With rev-vdW-DF2//r2SCAN+rVV10, we obtain for the etch step (*O)3Si(OH) + HCl(g) + H2O(g) → (*O)3SiCl + H2O(g) + H2O(g) (HCl replacing OH, with H2O as the proton's relay) on SiO₂(101) (α-cristobalite) with a surface hydroxyl density of 4.9 nm⁻² in the form of single silanols (surface unit cell of 1.63 nm²) (remark: r2SCAN+rVV10 missed its lab check on barriers; a higher saddle may lie on the way; the saddle covers only a later part of the step) an activation barrier relative to the adsorbed state of 1.41 eV, a saddle-point energy relative to the separated reactants of 0.12 eV and an effective activation energy Ea,eff (largest uphill climb from any state to a later one, desorption included) of 1.47 eV.

Calculations on the reaction OH* + aniline → NHPh* + H2O on a-TiO₂ slab with 4.1 surface OH per nm² (1.46 nm² surface unit cell) with ωB97M-V//r2SCAN+rVV10 (remark: r2SCAN+rVV10 missed its lab check on barriers; one patch of a glass that a learned potential made) yield an activation energy from the adsorbed state of 1.28 eV and a ΔE‡ relative to the separated reactants of -0.09 eV.

With r2SCAN+rVV10, we obtain for the reaction HCOOH → CHO2* + H* (by C-H scission, on the surface's metal atoms) on clean TiN(100) (1.16 nm² surface unit cell) (remark: this method missed its lab check on barriers) an activation energy from the adsorbed state of 1.07 eV and a ΔE‡ relative to the separated reactants of -0.10 eV.

Calculations on the reaction Si-H* + GeH4 → Si-GeH3* + H2 on H/Si(110) (1 H on each first-layer Si) (1.25 nm² surface unit cell) with ωB97M-V//r2SCAN+rVV10 (remark: r2SCAN+rVV10 missed its lab check on barriers) yield an activation energy from the adsorbed state of 2.85 eV and a ΔE‡ relative to the separated reactants of 2.66 eV.

Calculations on the reaction Hf(NEtMe)4 → HfC12H32N4(H)* (in which the surface's O-H bond parts, with what it took from the surface in brackets; Hf(NEtMe)4 = tetrakis(ethylmethylamido)hafnium) at a full inhibitor layer of acetylacetone (enol) (bound by Hacac + OH* → C5H7O2* + H2O; 3.3 per nm²), less one molecule per cell, on a-HfO₂ slab with 6.7 surface OH per nm² (1.19 nm² surface unit cell) with optB88-vdW//r2SCAN+rVV10 (remark: not checked against measurements; crowded by its periodic images; one patch of a glass that a learned potential made) yield an activation energy from the adsorbed state of 1.16 eV.

With RPBE//r2SCAN+rVV10, we obtain for the reaction O-H* + AlCl3 → O-AlCl2* + HCl (first ligand exchange) on hydroxylated α-Al₂O₃ substrate, (0001) face, bridging OH site density 15.3 nm⁻² (surface cell area 1.37 nm²) (remark: r2SCAN+rVV10 missed its lab check on barriers) an activation barrier relative to the adsorbed state of 1.05 eV, a ΔETS with reactants at infinite separation as reference of -0.33 eV, an Ea,rev (from adsorbed products) of 0.61 eV and a maximum uphill energy along the full pathway through desorption, from any state to any later one of 1.05 eV.

Calculations on the reaction GeH2* → GeH* + H* (decomposition of an adsorbed fragment; the group's H moves to a surface Ge atom that is bonded to its site) bridging neighbouring atoms of two dimers in one row (Si and Si) on otherwise clean Si₀.₅Ge₀.₅(001)-(2×1) coherently strained to Si (−2.0% strain) (surface cell area 2.36 nm²) with rev-vdW-DF2//r2SCAN+rVV10 (remark: r2SCAN+rVV10 missed its lab check on barriers; a state with two lone dangling bonds may have a lower, spin-polarized form; one random arrangement of the alloy) yield an energy barrier of 0.79 eV.

Calculations on the reaction RuO4 → RuO4* (in which the surface's Si-N bond parts) on amorphous Si3N4 with 4.3 NH2 and 4.3 NH per nm² (1.16 nm² cell) with rev-vdW-DF2//r2SCAN+rVV10 (remark: r2SCAN+rVV10 missed its lab check on barriers; an electron probably moves on adsorption; an unconfirmed saddle; its edge-sharing tetrahedra may be unusually reactive; its electronic state is in doubt; one patch of a glass that a learned potential made; the slab has a lower form) yield an activation energy from the adsorbed state of 1.03 eV.

With HSE06-D3(BJ)//r2SCAN+rVV10, we obtain for the reaction Ru(EtCp)2 → Ru(EtCp)* + EtCp* (Ru(EtCp)2 = bis(ethylcyclopentadienyl)ruthenium) on hydroxylated (1̄11) surface of monoclinic ZrO₂, with 4.5 bridging OH groups per nm² (1.33 nm² surface unit cell) (remark: r2SCAN+rVV10 missed its lab check on barriers; the saddle may be that of another motion) an activation energy from the adsorbed state of 2.50 eV and a ΔE‡ relative to the separated reactants of 1.18 eV.

Calculations on the reaction Ru(EtCp)(NC4H4) → Ru(EtCp)* + NC4H4* (Ru(EtCp)(NC4H4) = (ethylcyclopentadienyl)(pyrrolyl)ruthenium) on bare (110) face of molybdenum (1.12 nm² surface unit cell) with r2SCAN+rVV10 (remark: this method missed its lab check on barriers; a higher saddle may lie on the way; the adsorbed molecule has a nearly broken bond) yield an activation energy from the adsorbed state of 0.22 eV.

With RPBE//r2SCAN+rVV10, we obtain for the reaction SiMe2(NMe2)2 → C6H17N2Si* + H* (by C-H scission; SiMe2(NMe2)2 = bis(dimethylamino)dimethylsilane) on bare Pt(111) (1.07 nm² cell) (remark: r2SCAN+rVV10 missed its lab check on barriers; its electronic state is in doubt) an activation energy from the adsorbed state of 0.86 eV and a ΔE‡ relative to the separated reactants of 1.76 eV.

Calculations on the reaction H* + H* → H2(g) (recombinative desorption) at two top atoms that surface each other across a trough (Ga-H and N-H) on otherwise adsorbate-free GaN(101̄0) surface (surface cell area 1.32 nm²) with r2SCAN+rVV10 (remark: this method missed its lab check on barriers) yield an energy barrier of 1.40 eV, an Ea,rev (from adsorbed products) of 0.12 eV and a maximum uphill energy along the full pathway through desorption, from any state to any later one of 1.44 eV.